First-principles data

Within transition-state theory on rev-vdW-DF2//r²SCAN+rVV10, Mo(CO)6 adsorbed on a full inhibitor layer of HCOOH (bound by HCOOH → CHO2* + ½ H2; 7.2 per nm²), less one molecule per cell, on bare Mo(110) surface (1.54 nm² of surface per supercell) (remark: not checked against measurements; with estimated vibrations) is found to have a 150 °C rate constant for desorption as the intact molecule, as log10(k/s⁻¹) of 11.4.

Within RPBE//r²SCAN+rVV10, the reaction Ru(EtCp)2 → Ru(EtCp)* + EtCp* (Ru(EtCp)2 = bis(ethylcyclopentadienyl)ruthenium) on pristine TiC(100) (1.21 nm² of surface per supercell) (remark: not checked against measurements) is found to have a ΔE, separated reactants → adsorbed products, annealed surface of 1.32 eV.

Within optB88-vdW//r²SCAN+rVV10, bis(ethylcyclopentadienyl)ruthenium adsorbed on a full inhibitor layer of CF3C2H4SH (bound by CF3C2H4SH → C3H4SF3* + ½ H2; 5.6 per nm²), less one molecule per cell, on pristine TiN(100) (1.78 nm² of surface per supercell) (remark: not checked against measurements) is found to have an E_ads of the molecule (negative = bound) of -0.95 eV.

The reaction O-H* + Ir(acac)3 → O-Ir(acac)2* + Hacac (Ir(acac)3 = tris(acetylacetonato)iridium) at a full inhibitor layer of (dimethylamino)trimethylsilane (bound by SiMe3(NMe2) + H* → SiC3H9* + C2H7N; 2.8 per nm²), less one molecule per cell, on amorphous SiO2 with 4.1 OH/nm² (cell footprint 1.45 nm², gas pressure set to 10 Pa) was studied in transition-state theory on ωB97M-V//r²SCAN+rVV10 (remark: not checked against measurements; from a constrained structure, not a true saddle; one patch of a glass that a learned potential made; the slab has a lower form; the top may be a constrained point on the way into the layer; with estimated vibrations), where its log10 of the site-normalized net reaction rate in s⁻¹ at 150 °C, with competing channels neglected equals -12.7, its log10 of the site-normalized net reaction rate in s⁻¹ at 250 °C, with competing channels neglected equals -10.0 and its log10 of the site-normalized net reaction rate in s⁻¹ at 350 °C, with competing channels neglected equals -8.2.

Within transition-state theory on rev-vdW-DF2//r²SCAN+rVV10, the reaction Ru(EtCp)(dmpd) → C14H19Ru* + H* (by C-H scission; Ru(EtCp)(dmpd) = (2,4-dimethylpentadienyl)(ethylcyclopentadienyl)ruthenium) on bare Pt(111) (1.07 nm² cell, gas at 10 Pa) (remark: this method missed its lab check on sticking probabilities; a higher saddle may lie on the way; assumes that the H is carried off; crowded by its periodic images; its electronic state is in doubt; the adsorbed molecule has a nearly broken bond) is found to have a log10 of the site-normalized net reaction rate in s⁻¹ at 150 °C, with competing channels neglected of 3.9, a log10 of the site-normalized net reaction rate in s⁻¹ at 250 °C, with competing channels neglected of 4.1, a log10 of the site-normalized net reaction rate in s⁻¹ at 350 °C, with competing channels neglected of 4.1 and a log10 of the site-normalized net reaction rate in s⁻¹ at 450 °C, with competing channels neglected of 4.1.

Within HSE06-D3(BJ)//r²SCAN+rVV10, the reaction Ru(cymene)(chd·H)* + H2 → RuH(cymene)(chd·H)* + H* (with that H on an atom that held the fragment) on amorphous HfO2 with 6.7 OH per nm², carrying the product of O-H* + Ru(cymene)(chd) → O-Ru(cymene)(chd·H)* (1.19 nm² cell) (remark: not checked against measurements; a product has no bond to the surface, and might desorb; one patch of a glass that a learned potential made; other bonds change too) is found to have an energy of the adsorbed products relative to the separated reactants of -0.74 eV.

Within transition-state theory on r²SCAN+rVV10, HfCl4 adsorbed on a full inhibitor layer of p-toluidine (bound by toluidine → C7H8N* + ½ H2; 1.9 per nm²) on bare Ru(0001) surface (cell footprint 1.57 nm², gas pressure set to 10 Pa) (remark: not checked against measurements; with estimated vibrations) is found to have a log10(θ) at adsorption-desorption equilibrium for the intact molecule, 250 °C, reactions ignored of -3.2.

Within transition-state theory on ωB97M-V//r²SCAN+rVV10, the reaction MoO2(acac)* + H2 → (MoO2(acac)·H2)* (with its H-H bond parted) on hydroxylated monoclinic ZrO2(-111), with 4.5 bridging OH per nm², carrying the product of O-H* + MoO2(acac)2 → O-MoO2(acac)* + Hacac (cell footprint 1.33 nm², gas pressure set to 10 Pa) (remark: not checked against measurements; a lower path may exist; its electronic state is in doubt; the product can fall back, so it assumes a further step that takes 1 s; with estimated vibrations) is found to have a log10 of the site-normalized net reaction rate in s⁻¹ at 150 °C, with competing channels neglected of -14.9, a log10 of the site-normalized net reaction rate in s⁻¹ at 250 °C, with competing channels neglected of -11.5, a log10 of the site-normalized net reaction rate in s⁻¹ at 350 °C, with competing channels neglected of -9.1 and a log10 of the site-normalized net reaction rate in s⁻¹ at 450 °C, with competing channels neglected of -7.6.

Within r²SCAN+rVV10, the reaction Hf(NEtMe)4 → C12H31HfN4* + H* (by C-H scission; Hf(NEtMe)4 = tetrakis(ethylmethylamido)hafnium) on pristine NiAl(110) (0.92 nm² of surface per supercell) (remark: crowded by its periodic images) is found to have a d_TS(C–H) of the bond cleaved in the reaction of 1.67 Å, a lower bound on the magnitude of the imaginary vibrational frequency at the transition state of 325 cm⁻¹ and a ZPE(TS) − ZPE(separated reactants) of -0.09 eV.

The reaction Ru(cymene)(chd) → Ru(cymene)* + chd (Ru(cymene)(chd) = (1,3-cyclohexadiene)(p-cymene)ruthenium) on wz-CoO(0001) with 5.7 bridging OH nm⁻², as a model of the native oxide on cobalt (1.40 nm² of surface per supercell) was studied in rev-vdW-DF2//r²SCAN+rVV10 (remark: not checked against measurements; this method nearly closes the oxide's gap), where its energy of the adsorbed products relative to the separated reactants equals -0.19 eV.

The reaction O-H* + MoO2Cl2 → O-MoO2Cl* + HCl on GaN(0001) surface terminated by OH on three quarters of the top Ga and by H2O on the remaining quarter (cell footprint 1.05 nm², gas pressure set to 10 Pa) was studied in transition-state theory on optB88-vdW//r²SCAN+rVV10 (remark: r2SCAN+rVV10 missed its lab check on sticking probabilities; a lower path may exist; includes a rearrangement of the surface; other bonds change too; the polar slab has an unscreened field; the slab has a lower form), where its activation energy of the reaction from the adsorbed state, from the local Arrhenius slope at 250 °C equals 0.94 eV and its log10 of the rate constant from the adsorbed state in s⁻¹ at 250 °C equals 3.6.

The reaction [C8H18O3P]H* + MoCl5 → [C8H18O3P]MoCl4* + HCl at a full inhibitor layer of octylphosphonic acid (bound by OctPO3H2 → PC8H18O3* + ½ H2; 5.4 per nm²) on bare W(110) (1.48 nm² cell, gas at 10 Pa) was studied in transition-state theory on optB88-vdW//r²SCAN+rVV10 (remark: not checked against measurements; each molecule is taken to wait as the bound ion; from a constrained structure, not a true saddle; the adsorbed precursor is ionized, so this holds only at about one per cell; the final products' energy is unknown; with estimated vibrations), where its log10 of the site-normalized net reaction rate in s⁻¹ at 250 °C, with competing channels neglected equals -23.3, its log10 of the site-normalized net reaction rate in s⁻¹ at 400 °C, with competing channels neglected equals -16.5 and its log10 of the site-normalized net reaction rate in s⁻¹ at 550 °C, with competing channels neglected equals -13.7.